Computed values

Compound & System & Functional & Remark & Fermi level above the conduction band edge (undoped host with as many electrons in rigid bands) [eV] & Density of states at the Fermi level (undoped host with as many electrons in rigid bands) [per eV per cm³] \\
\hline
Si3Ge:Sb (P-4m2, [Sb] = 2.5×10²⁰ cm⁻³, 0.694% of Si sites) & ordered alloy, periodic array of neutral dopants, site beside 2 Si and 2 Ge, at the undoped r2SCAN lattice, site symmetry mm2, no spin-orbit coupling & r²SCAN & not checked against measurements; another form is close in energy, and other methods may prefer it & 0.253 & 2.5e+21 \\